First-principles data

## monoclinic ordered Ba$_{1.5}$Sr$_{0.5}$ScTaO$_{6}$ (P2$_{1}$/m)
DFT (r2SCAN) results
density ρ: 6.89 g cm⁻³
signed distance to the hull of all other phases (positive above): 5 meV atom⁻¹
cohesive energy E$_{c}$: 6.79 eV atom⁻¹

## LuAuGe (F-43m)
DFT (r2SCAN) results
density ρ: 11.28 g cm⁻³
signed distance to the hull of all other phases (positive above): 40 meV atom⁻¹
cohesive energy E$_{c}$: 4.66 eV atom⁻¹

## FeTaO4 (I41md)
r2SCAN+U results
density ρ: 7.47 g cm⁻³
signed distance to the hull of all other phases (positive above): 19 meV atom⁻¹

## tetragonal NbNF$_{2}$ (I4cm)
DFT (r2SCAN) results
density ρ: 3.57 g cm⁻³
signed distance to the hull of all other phases (positive above): 251 meV atom⁻¹
cohesive energy E$_{c}$: 5.43 eV atom⁻¹

## BiSbPo (P3m1)
r2SCAN+rVV10 results
density ρ: 8.63 g cm⁻³
signed distance to the hull of all other phases (positive above): 21 meV atom⁻¹
cohesive energy E$_{c}$: 2.67 eV atom⁻¹
DOS at E$_{F}$: 0.04 per eV per atom

## Ag2Zn2ThSiO4(AsO4)2 (I41/acd)
DFT (r2SCAN) results
density ρ: 6.47 g cm⁻³
signed distance to the hull of all other phases (positive above): 57 meV atom⁻¹
cohesive energy E$_{c}$: 4.85 eV atom⁻¹

## monoclinic LiLa$_{2}$VO$_{6}$ (P2$_{1}$/c)
DFT (r2SCAN) results
density ρ: 6.13 g cm⁻³
cohesive energy E$_{c}$: 6.30 eV atom⁻¹

## LiMnIr6 (Pmmm)
DFT (r2SCAN) results
density ρ: 18.39 g cm⁻³
signed distance to the hull of all other phases (positive above): 107 meV atom⁻¹
cohesive energy E$_{c}$: 6.06 eV atom⁻¹
DOS at E$_{F}$: 0.84 per eV per atom